Q: What does B3LYP give for Ni2BrCl3 (P1) (P1 order with 36% unlike pairs) (remark: doubtful: it includes the strain energy of another functional's geometry)?
A: The energy measured from that of the P1 ordering with an unlike-pair fraction of 50% is -0.725 meV per atom.